When a free pair of neutral osmium and mercury atoms (lowest electronic state found) is calculated with scalar-relativistic r²SCAN, the highest occupied one-electron energy level at an internuclear separation of 1 Å is -4.92 eV, the highest occupied one-electron energy level at an internuclear separation of 1.1 Å is -5.18 eV, the highest occupied one-electron energy level at an internuclear separation of 1.2 Å is -5.33 eV, the highest occupied one-electron energy level at an internuclear separation of 1.3 Å is -5.14 eV, the highest occupied one-electron energy level at an internuclear separation of 1.4 Å is -4.84 eV and the highest occupied one-electron energy level at an internuclear separation of 1.5 Å is -4.68 eV.